H-saturated Si(100)-2×1 (two H per dimer, one on each Si), reaction Si-H* + GeBr4 → Si-GeBr3* + HBr (ligand exchange on a hydrogen-ended surface), lateral cell size 1.18 nm² by r2SCAN+rVV10 -> zero-point energy correction to the activation barrier from the adsorbed state -0.08 eV, zero-point energy of the transition state relative to that of the isolated reactants -0.08 eV, zero-point energy correction to the adsorption energy before reaction 0.01 eV, zero-point contribution to the reaction energy, with reactants and products each at infinite separation -0.05 eV
bare AlN(10-10), reaction WF6 → WF5* + F* (dissociative adsorption), 0.93 nm² cell by r2SCAN+rVV10 -> zero-point energy correction to the activation energy from the adsorbed state -0.02 eV, ΔZPE of the transition state relative to the separated reactants -0.01 eV, zero-point energy correction to the adsorption energy before reaction 0.01 eV
bare monoclinic HfO2(-111), reaction GaMe3 → GaMe2* + Me* (dissociative adsorption), 1.31 nm² cell by r2SCAN+rVV10 (remark: the saddle may be that of another motion) -> zero-point energy correction to the activation barrier from the adsorbed state -0.03 eV, zero-point energy of the transition state relative to that of the isolated reactants -0.02 eV
(0001) surface of β-Si3N4 terminated by OH (6.0 nm⁻²) and NH (6.0 nm⁻²), etch step (*N)2(*NH)SiF + HF(g) → (*N)(*NH)SiF2 + *NH (HF breaking the Si-N back bond (to *N), with a neighbouring group of the surface as the proton's relay), 1.50 nm² slab model by r2SCAN+rVV10 (remark: the surface is metastable, as it has a lower form) -> ZPE correction to the activation energy from the adsorbed state 0.02 eV, ZPE(TS) − ZPE(separated reactants) 0.09 eV, ZPE correction to the reactant adsorption energy 0.08 eV, zero-point energy difference, product minus isolated reactants 0.10 eV
Cl-terminated Ge(001)-(2×1), reaction Ge2H6(g) + Cl* → GeH3* + GeH3Cl(g) (exchange with a surface group; the two bonds swap partners) at a surface Ge atom, lateral cell area of 2.56 nm² by r2SCAN+rVV10 (remark: the saddle covers only a later part of the step) -> zero-point energy correction to the activation energy from the adsorbed state -0.04 eV, ΔZPE of the transition state relative to the separated reactants -0.02 eV
low-cristobalite SiO2(101) carrying 4.9 single (Q³) SiOH groups per 100 Å², reaction O-AlMe(OH)* + H2O → O-Al(OH)2* + CH4 (co-reactant's ligand exchange; following O-H* + AlMe3 → O-AlMe2* + CH4 and then O-AlMe2* + H2O → O-AlMe(OH)* + CH4; the grafted Al is bonded to one O and one OH of the surface), lateral cell size 1.63 nm² by r2SCAN+rVV10 -> zero-point energy correction to the activation barrier from the adsorbed state -0.15 eV, zero-point energy of the transition state relative to that of the isolated reactants -0.02 eV, zero-point contribution to the reaction energy, with reactants and products each at infinite separation 0.04 eV